DFT results

We ran DFT-PBEsol on the band of the Ru-C stretch of CH bonded to two C and Ru (mixed with the skeletal bend at CH bonded to two C and Ru; one mode per cell) at the reacting site after the step RuCp2 → Ru(C5H5)* + C5H5* on Ru(0001), with a quarter layer of O in hcp hollows (2×2) (1.0 nm² cell) (remark: the product may have lower forms) and found that its average length of the stretching bonds is 2.160 Å.

We ran r2SCAN-D4//ωB97X-D3(BJ) on the gas-phase oxidative addition Mo(EtCp)2 + CH4 → MoH(EtCp)2(CH3) (remark: the same calculation in ωB97M-V missed its lab check on activation energies) and found that its H(TS) − H(separated reactants) at 298 K on the singlet (S = 0) surface is 51.0 kJ mol⁻¹.

We ran r2SCAN+rVV10 on O2 adsorbed on diamond(111), with one H on each top C atom (coverage 1.14 per nm², intact) (remark: not checked against measurements; the gap nearly closes, so it's sensitive to the cell and method) and found that its E_ads (negative for stable adsorption) is -0.10 eV.

We ran DFT-r2SCAN on the P21/c monoclinic phase of ZrO₂ with Ge dopants on 6.25% of cation sites and Ti co-dopants on 6.25% (stress-free, one quasi-random Zr28Ge2Ti2O64 cell) (remark: not checked against measurements) and found that its computed E_g (counting any defect levels) is 3.4 eV.

When the Hf–O complex (Hf(In)–Oᵢ) in bixbyite In₂O₃ (charge 0, spin 1/2, on the In site with 6 O at a mean 2.19 Å, about C1 symmetry, nucleus: In with 6 O at 2.12 to 2.27 Å, 2.58 Å from the atom with the most spin) is calculated with DFT-HSE06 (remark: this charge is never the stable one; the sign means little, as η is near 1), the indium-115 quadrupole coupling constant eQV_zz/h is -158 MHz and the asymmetry parameter η is 0.99.

We ran DFT (LDA) on R-type (parallel) bilayer GaSe sliding from the AbbA BccB state to the AbbA CaaC state (under a vertical pressure of 8 GPa, sites lettered from the bottom, anions in capitals) (remark: not checked against measurements) and found that its shear domain-wall energy per unit length in the FK model is 1.653 eV/nm, its formation energy of a tensile domain wall within the FK model is 2.675 eV/nm and its width of a tensile domain wall in the Frenkel–Kontorova model is 2.80 nm.

We ran DFT-r2SCAN on molybdenum-doped Ga₂O₃ in the α (R-3c) phase (Mo on 3.12% of Ga sites, 1.3×10²¹ Mo atoms per cm³) (periodic array of neutral dopants, at the undoped r2SCAN lattice, no spin-orbit coupling) (remark: not checked against measurements; one dopant per cell can't show mixed charge states) and found that its number of free carriers per dopant atom in the host bands is 0.00.

We ran LC-ωPBE-D3(BJ)/SMD//B3LYP-D4 with no outer waters and a literature proton hydration energy on the formation of the [ScF₃(OH)(H₂O)₂]⁻ anion by H⁺ release from aqueous [ScF₃(H₂O)₃] (remark: the same calculation in ωB97M-V/SMD missed its lab check; the method's mean absolute error on like measurements is 4.1 log units) and found that its acidity constant pK_a at 25 °C is 11.7.

When the N–Ti complex (N(O)–Ti(Zr)) in monoclinic ZrO₂ (charge 0, spin 1/2, on the O site with 3 Zr at a mean 2.09 Å, about C1 symmetry, nucleus: Zr with 6 O at 2.05 to 2.25 Å and 1 N at 2.18 Å, 2.18 Å from the atom with the most spin) is calculated with PBEsol on HSE06 geometries (remark: hardly checked against measurements for such a metal; this charge is never the stable one; the isotropic part is numerically unsure by about 3 MHz; the isotropic part lacks core polarization), the isotropic component of the ⁹¹Zr hyperfine tensor is 9.13 MHz.

We ran r2SCAN+rVV10 on the reaction OH* + H2O2 → OOH* + H2O (surface group's replacement) on hydroxylated rutile SnO2(110), with 4.7 terminal OH and 4.7 bridging OH per nm² (1.29 nm² cell) (remark: sensitive to the slab's thickness) and found that its new Sn-O bond length in the product is 2.06 Å.

We ran r2SCAN with HSE06 band edges on a Nb atom occupying an Al lattice site (Nb(Al)) in AlGa₃P₄ [P4̄3m] (an ordered alloy) (remark: a charge may not be stable) and found that its maximum stable charge state is 2 e and its lowest charge state that is stable is -1 e.

When a Zn atom (bonded to 4 O at 1.91 to 2.01 Å) in a-InGaZnO (In:Ga:Zn = 1:3:6) (defect-free, quenched sample 8) is calculated with HSE06 on r2SCAN geometries (remark: such values missed their lab check; a learned potential made the glass; the sign means little, as η is near 1), the ⁶⁷Zn quadrupolar coupling constant C_Q is -22.1 MHz.

When a Zn atom (bonded to 3 O; to 4 O without the defect; 1.66 Å from the defect) at an O vacancy with one H 2.1 Å away (charge -1; as H on metal; the missing O was bonded to 3 In and 1 Zn; the metals nearest to the vacant site are Zn at 1.7 Å, In at 1.7 Å, In at 2.1 Å, In at 2.6 Å and Zn at 3.6 Å) in a-InGaZnO (In:Ga:Zn = 2:1:2) is calculated with HSE06 on r2SCAN geometries (remark: such values missed their lab check; a learned potential made the glass; it may ionize in a larger cell; metals trap two of the electrons, and in HSE06 such forms are almost never as stable as charge +1), the ⁶⁷Zn quadrupolar coupling constant C_Q is 17.0 MHz.

We ran rev-vdW-DF2 on a 5-atom Mn cluster on bare GaAs(110) (lowest form found, unreacted with the surface) (remark: the same calculation in r2SCAN+rVV10 missed its lab check; an atom lies within the surface; may include a change of the surface itself; includes a change of depth between the clusters; a larger cell may hold a lower, longer shape; rests on an intact structure that is metastable against reacting with the surface; the flat form isn't level) and found that its reaction energy for cluster(N) → cluster(N−1) + isolated adatom, all adsorbed is -0.27 eV.

When bond scission in Al(C₂H₅)₃* to give Al(C₂H₅)₂* and C₂H₅* on Al-terminated RuAl(100) with a pre-existing F adlayer of 11.2 atoms per nm² (1.07 nm² cell) is calculated with harmonic transition-state theory on optB88-vdW//rev-vdW-DF2 (remark: the same calculation in rev-vdW-DF2 missed its lab check on clean surfaces' barriers; the layer rearranges into a higher form than its reference, and a lower one may exist; any barrier to entering the layer is left out; may be too fast, as any rise to the separated fragments isn't counted), the log10 of the reactive uptake coefficient at 300 °C, excluding site blocking by the layer is 0.0.

When an orthorhombic (Pca2_1) Hf₀.₅Zr₀.₅O₂(001) ferroelectric capacitor with Mo(110) electrodes at zero bias (8 cation planes thick, ordered alloy, bcc Mo strained to fit the film, abrupt single-domain model, polarization counted from cubic fluorite, with V in place of all the outermost cations and 1/2 O added for each outermost cation at its top interface) is calculated with r2SCAN+rVV10 (remark: not checked against measurements; sensitive to spin), the ΔΦ_Bn (mean of top and bottom interfaces, up minus down polarization) is 0.17 eV.

We ran rev-vdW-DF2 on the reaction IrCp(CO)2* → IrCp(CO)* + CO* on Ir(111) precovered with 5.0 O per nm² (1.61 nm² cell) (remark: this method missed its lab check on clean surfaces' barriers) and found that its E_a,app (from the gas-phase reactant) is -2.31 eV.

When tetragonal P42/nmc HfO₂ with Ho substituting 12.5% of the cation sites and charge-compensating vacancies on 3.12% of the O sites (stress-free, one quasi-random Hf28Ho4O62 cell) is calculated with DFT-HSE06 (remark: not checked against measurements; the tetragonal cell is distorted, and is tetragonal only on average; the cell is held, and may deform if free), the average high-frequency dielectric constant ε_∞ is 4.35.

When the reaction iPr-amd* → CH3CH(CH2)NC(CH3)NCH(CH3)CH3* + H* on Ni/Si-terminated NiSi(010) (axes b < a < c) (iPr-amd: N,N'-diisopropylacetamidinate) is calculated with r2SCAN+rVV10//rev-vdW-DF2 (remark: not checked against measurements), the energy change of the surface reaction, each species adsorbed on its own is -0.66 eV.

When an O atom (bonded to 3 Ga; 3.11 Å from the defect) at interstitial H (charge +1; as a hydroxyl; nearest metals Ga at 2.4 Å, Ga at 2.5 Å, Ga at 2.9 Å, Ga at 3.0 Å and Ga at 3.0 Å) in non-crystalline Ga-Zn oxide of metal composition Ga:Zn = 5:1 is calculated with DFT-r2SCAN (remark: not checked against measurements; a learned potential made the glass; without the cell's charged background, about 0.2 eV higher per unit of positive charge; with the core hole its sign may differ), the initial-state O 1s core-level shift (CLS) from the mean O binding energy in the defect-free film is -0.63 eV and the initial-state contribution to the O 1s binding energy shift, referenced to the same atom with no defect present is -0.27 eV.

When an ordered monolayer of the thiol C12H10S (R-SH → RS* + ½ H2, R = biphenyl-4-yl) on clean Ni(111) (3.85 molecules per nm², 2 per cell) is calculated with r2SCAN+rVV10 on rev-vdW-DF2 geometries (remark: not checked against measurements), the energy change per molecule on reaction of the gas with the uncoated surface (negative if energy is released) is -2.50 eV and the work function of the bare surface is 5.00 eV.

When an O atom (neighbours Zn at 1.80 Å (which has 3 O), Ga at 1.91 Å (4 O), Zn at 2.08 Å (4 O); 2.21 Å from the defect) at an O vacancy (charge +2; the missing O was bonded to 1 Ga and 3 Zn; nearest metals Ga at 2.0 Å, Zn at 2.1 Å, Zn at 2.6 Å, Zn at 2.7 Å and Ga at 3.2 Å) in amorphous Ga-Zn oxide (Ga:Zn = 1:5) (1 eV broadening, energy scale calibrated to ZnO's measured peak) is calculated with r2SCAN with a full core hole (remark: such values missed their lab check; a learned potential made the glass), the O K-edge XANES onset energy at σ = 0.25 Mb is 531.45 eV, the O K-edge absorption centroid position in the 528–548 eV window is 538.85 eV, the position of the 1st of 4 absorption peaks at the O K edge is 533.0 eV, the absorption peak position E_peak at the O K edge (peak 2 of 4) is 535.4 eV, the O K-edge photoabsorption peak location (no. 3 of 4) is 543.4 eV and the oxygen K-edge absorption peak energy (4th of 4 peaks) is 547.0 eV.

When an interstitial W atom (Wᵢ) in Al₃InAs₄ [P4̄3m] (an ordered alloy, in the growth that favours it most, with chemical potentials relative to the elements of 0 eV for W) is calculated with r2SCAN with HSE06 band edges (remark: a lower state may be missing; the defect may not keep this charge in a larger cell; an unsure finite-size correction; not checked against measurements), the formation energy in the +4 charge state with the Fermi level at the valence band maximum is 3.66 eV.

We ran HSE06 on r2SCAN geometries on an O atom (bonded to 4 In; to 3 In without the defect; 3.16 Å from the defect) at interstitial H (charge -1; as a hydroxyl; nearest metals Ga at 2.4 Å, In at 2.5 Å, In at 2.6 Å, In at 2.6 Å and In at 2.9 Å) in non-crystalline In-Ga oxide of metal composition In:Ga = 2:1 (remark: such values missed their lab check; a learned potential made the glass; it may ionize in a larger cell; metals trap two of the electrons, and in HSE06 such forms are almost never as stable as charge +1) and found that its C_Q (e²qQ/h) of ¹⁷O is -2.62 MHz.

We ran RPBE//r2SCAN+rVV10 on the removal of one surface atom as H2O(g) on F-bearing fluorinated hexagonal La₂O₃(0001), restructured, after 1.7 HF/nm² have adsorbed (1.20 nm² cell) (remark: not checked against measurements; a rebuilt layer, which a real surface needn't reach; an upper bound) and found that its removal energy at the easiest site found, with any ligands taken from the surface is 0.78 eV.

We ran RPBE//r2SCAN+rVV10 on the reaction O-H* + BCl3 → O-BCl2* + HCl (first ligand exchange) on hydroxylated monoclinic HfO2(-111), with 2.3 terminal OH and 2.3 bridging OH per nm² (1.31 nm² cell) (remark: not checked against measurements; includes a rearrangement of the surface; other bonds change too) and found that its reactant E_ad (negative for exothermic adsorption) is -0.84 eV.

When an O atom (bonded to 2 In and 1 Zn; to 3 In and 1 Zn without the defect; 3.00 Å from the defect) at an O vacancy with one H 2.8 Å away (charge -1; as H on metal; the missing O was bonded to 3 In; the metals nearest to the vacant site are In at 1.9 Å, In at 2.0 Å, In at 2.5 Å, In at 3.1 Å and In at 3.2 Å) in a-InGaZnO (In:Ga:Zn = 4:2:3) is calculated with DFT-r2SCAN (remark: not checked against measurements; a learned potential made the glass; metals trap two of the electrons, and in HSE06 such forms are almost never as stable as charge +1; without the cell's charged background, about 0.2 eV higher per unit of positive charge; with the core hole its sign may differ), the initial-state O 1s core-level shift (CLS) from the mean O binding energy in the defect-free film is -0.08 eV and the initial-state contribution to the O 1s binding energy shift, referenced to the same atom with no defect present is 0.13 eV.

We ran HSE06 ΔSCF on r2SCAN+rVV10 geometries on a C atom (bonded to O and 2 C, and to O of the surface) of intact adsorbed hexafluoroacetylacetone (enol) on bare Cu2O(111) (coverage 0.81 per nm²) (remark: not checked against measurements; another termination may be more stable; the surface is metastable, as it has a lower form; includes a rearrangement of the slab; at best metastable, as a reacted form is lower; less sure, as electrons probably drifted into a level that the hole pulls down) and found that its change in carbon 1s binding energy from that of carbon bonded to O and 2 C in gaseous hexafluoroacetylacetone at heavy-atom distances of 1.23, 1.43 and 1.54 Å is -1.12 eV.

We ran HSE06-D3(BJ)//r2SCAN+rVV10 on the reaction In(SCH3)3* → In vacancy + In(SCH3)3(g) at a top In atom (originally bonded to 6 F) on InF₃(011̄2) surface (1.17 nm² cell) (remark: not checked against measurements; a state may be metastable) and found that its etch product desorption energy is 3.89 eV.

We ran r2SCAN+rVV10 on rev-vdW-DF2 geometries on an ordered monolayer of the carboxylic acid C9H18O2 (R-COOH → RCOO* + ½ H2, R = octyl) on bare θ-TaN(0001), ending in Ta (5.38 molecules per nm², 2 per cell) (remark: not checked against measurements; the uncoated surface has a lower, rebuilt form; a carboxylate has bent over, and binds through its carbon too) and found that its energy change per molecule on reaction of the gas with the uncoated surface (negative if energy is released) is -3.51 eV.

We ran r2SCAN on PBEsol geometries on randomly distributed F interstitials in ScAl₃ [Pm3̄m] (2.9 per 100 lattice sites) (remark: the interstitials may not be on their most stable site) and found that its approximate relative contribution of scandium to the PDOS at E_F is 69 %, its approximate relative contribution of aluminum to the PDOS at E_F is 30 % and its approximate relative contribution of fluorine to the PDOS at E_F is 1 %.

When the Y–H complex (Y(Zr)–Hᵢ) in ZrHfO₄ [Pc] (polar orthorhombic phase, Hf and Zr in alternate (001) planes, charge -1, spin 1/2, about C1 symmetry, nucleus: O with 2 Hf at 2.13 to 2.28 Å and 2 Zr at 2.14 to 2.21 Å, 2.21 Å from the atom with the most spin) is calculated with DFT-HSE06 (remark: this charge is never the stable one), the ¹⁷O A-tensor eigenvalue of smallest magnitude is -4.28 MHz, the oxygen-17 hyperfine interaction tensor eigenvalue with the middle absolute value is -5.21 MHz, the principal component of A(¹⁷O) with the largest absolute value is -23.2 MHz and the core-polarization contribution to the ¹⁷O isotropic hyperfine coupling constant is 3.88 MHz.